## LiLaPtSn (F-43m), substitutional gold on the platinum site (Au_Pt), 1 in every 8 substituted
DFT (r2SCAN) results
computed widest DOS gap near the Fermi level EF: 0.657 eV
computed ε(lowest unoccupied) − ε(highest occupied): 0.000 eV

## EuAg4In8 (C2/m), neutral missing indium atom (V_In) (site 3 of 4), periodic cell with 26 atoms
HSEsol results
D(E) averaged from about 0.4 eV below to about 0.4 eV above EF: 0.302 states/eV per atom
electron spin polarization in an energy window around EF: 0.65 %
net spin magnetic moment per cell: 14.23 μ_B
maximum site-projected spin moment: 7.013 μ_B

## ordered Ga2.5Al0.5N2P (R3), substitutional iron on the gallium site (Fe_Ga) (next to 4 N), 1 in every 10 substituted
r²SCAN+rVV10 results
net spin magnetic moment per cell: 5 μ_B
maximum site-projected spin moment: 3.865 μ_B

## InGa2Al3P6 (P1), substitutional germanium on the gallium site (Ge_Ga), 1 in every 6 substituted
DFT-LDA results
computed widest DOS gap near the Fermi level EF: 1.286 eV
computed ε(lowest unoccupied) − ε(highest occupied): 0.000 eV

## Sr2CrN3 (P-1), (001) surface, 12.1 Å film
DFT (PBEsol) results
specific surface energy: 0.9 J m-2

## ordered Hf0.5Ti0.5TaO4 (Cm), neutral missing oxygen atom (V_O) (site 7 of 8), periodic cell with 36 atoms
DFT (PBEsol) results
remark: doubtful: the average over energy may be far from the value at the Fermi level itself, and can even change the other way
D(E) averaged from about 0.4 eV below to about 0.4 eV above EF: 0.289 states/eV per atom

## SnPt2S4Se2 (P3m1), neutral missing sulfur atom (V_S) (site 3 of 4), periodic cell with 36 atoms
HSE06+D3 results
average outward displacement of the defect's nearest neighbors: -0.087 Å
largest displacement of a host atom: 1.254 Å

## SrTaNO2 (I4cm)
hybrid DFT (HSE06) results
K0: 142 GPa

## Pd6Ge2As (P-62m), (10-10) face, film thickness 5.9 Å
DFT (PBEsol) results
specific surface energy: 1.6 J m-2

## Mg4Pt2InAl (P-6m2), Zn substituting for In, 1 in 4
DFT (PBEsol) results
substitution energy E_sub: 0.0 eV

## Si3Ge2Sn (Cm)
DFT (PBEsol) results
isotropic shear modulus μ (Hill approximation): 48.54 GPa
isotropic Young's modulus in the Voigt–Reuss–Hill (VRH) scheme: 119.5 GPa
Voigt-Reuss-Hill Poisson ratio ν_VRH: 0.231
estimated Vickers hardness (empirical correlation): 7.329 GPa
polycrystalline P-wave velocity: 5.748 km/s
transverse sound velocity vt of the polycrystalline aggregate: 3.401 km/s

## Cr4AgZnSe8 (I-4m2), Bi substituting for Se (next to 1 Ag and 3 Cr), 1 in 16
BEEF-vdW results
D(E) averaged from about 0.4 eV below to about 0.4 eV above EF: 0.318 states/eV per atom
electron spin polarization in an energy window around EF: 42.57 %
net spin magnetic moment per cell: 23.83 μ_B
maximum site-projected spin moment: 3.049 μ_B

## Sc4Rh2NiGa (R-3m), (10-10) surface, 6.5 Å film
HSEsol results
D(E) averaged from about 0.2 eV below to about 0.2 eV above EF: 0.505 states/eV per atom

## InGa5Se5S (Cm)
r²SCAN+D3(BJ)-ATM results
mean atomic volume: 25 Å³ per atom

## GePbC (P-3m1), (11-20) surface, 5.8 Å film
DFT-LDA results
remark: doubtful
D(E) averaged from about 0.2 eV below to about 0.2 eV above EF: 0.371 states/eV per atom

## HCrO2 (Cc), neutral O vacancy (site 2 of 2), 32-atom cell, from the pure elements
r²SCAN+rVV10 results
E_form: 5.7 eV

## PdNi4S8 (F-43m), (001) face, film thickness 4.7 Å
r²SCAN+rVV10 results
ionization energy: 5.6 eV

## LaYFe2CGe2 (Cm)
DFT (PBEsol) results
mean atomic volume: 17 Å³ per atom

## Pt3Pd2Zn4 (P-3m1)
r²SCAN+rVV10+SOC results
D(E) averaged from about 0.2 eV below to about 0.2 eV above EF: 0.271 states/eV per atom

## ZrS2I2 (P-1)
PET-OMAD-S+D3(BJ) (machine-learned potential) results
mean atomic volume: 27 Å³ per atom

## ordered Hg0.375Zn0.625S0.625Se0.375 (P3m1), substitutional bromine on the selenium site (Br_Se) (next to 4 Hg), 1 in every 9 substituted
r²SCAN+D3(BJ) results
remark: doubtful: the moment doesn't fit the electron count, so bands are partly filled on this k-mesh
net spin magnetic moment per cell: 0.556 μ_B
maximum site-projected spin moment: 0.028 μ_B

## NbSn2 (I4/mmm), (001) face, film thickness 18.5 Å
SOGGA results
D(E) averaged from about 0.2 eV below to about 0.2 eV above EF: 0.481 states/eV per atom

## NbSn2S6, neutral missing sulfur atom (V_S) (next to 1 Nb and 2 Sn) in a sheet, periodic cell with 27 atoms
DFT (r2SCAN) results
D(E) averaged from about 0.4 eV below to about 0.4 eV above EF: 0.250 states/eV per atom

## Nb2VWC3 (R3m), neutral missing niobium atom (Va_Nb) (3-fold site), pure-element reservoirs, 28-atom supercell
DFT (r2SCAN) results
E_form: 3.2 eV

## Nb4WCr3N4 (Amm2), neutral missing niobium atom (V_Nb) (site 2 of 3), periodic cell with 24 atoms
DFT (r2SCAN) results
D(E) averaged from about 0.4 eV below to about 0.4 eV above EF: 0.400 states/eV per atom

## ordered InP0.5As0.25Sb0.25 (P3m1)
PET-OMat-S+D3(BJ) (machine-learned potential) results
lowest optical-branch frequency at the BZ center (negative for an imaginary mode): 17.11 cm^-1

## Rb2ScAgF6 (R-3), Mn substituting for Sc, 1 in 4
DFT (PBEsol) results
computed widest DOS gap near the Fermi level EF: 0.896 eV
computed ε(lowest unoccupied) − ε(highest occupied): 0.255 eV

## ordered Ba0.75Sr0.25Mg (P4/mmm), neutral barium-on-magnesium antisite (Ba_Mg) (14-fold site), periodic cell with 32 atoms
DFT (r2SCAN) results
average outward displacement of the defect's nearest neighbors: 0.116 Å
largest displacement of a host atom: 0.289 Å

## ordered AlSb0.25P0.75 (P-43m)
evGW0@r²SCAN results
computed VBM–CBM gap: 1.4 eV

## MgRuIrSn (F-43m), substitutional antimony on the tin site (Sb_Sn), Sb doping level: 25%
hybrid DFT (HSE06) results
D(E) averaged from about 0.4 eV below to about 0.4 eV above EF: 0.177 states/eV per atom

## Pt2Ge (P31m), substitutional beryllium on the germanium site (Be_Ge) (site 1 of 2), 1 in every 9 substituted
hybrid DFT (HSE06) results
D(E) averaged from about 0.4 eV below to about 0.4 eV above EF: 0.251 states/eV per atom

## ordered Mg0.125Cd0.5Hg0.375S (P3m1), neutral mercury-on-cadmium antisite (Hg_Cd) (site 4 of 4), periodic cell with 48 atoms
DFT (PBEsol) results
computed widest DOS gap near the Fermi level EF: 0.316 eV
computed ε(lowest unoccupied) − ε(highest occupied): 0.316 eV